Calculated properties

Crystal & System & Functional & Remark & Summed infrared intensity of their stretches (before the step, field normal to the surface) [km/mol] \\
\hline
Si(100)-(2×1) with 0.5 ML NH$_2$ and 0.5 ML H (one of each on every dimer, NH$_2$ all on one side of the row) & cell's unreacted Si-H bonds (3, held in place) around the step N-H* + SiMe3(NMe2) → N-SiMe3* + HNMe2, cell area 1.2 nm² & PBEsol Born charges & not checked against measurements; rough, from few k-points & 49 \\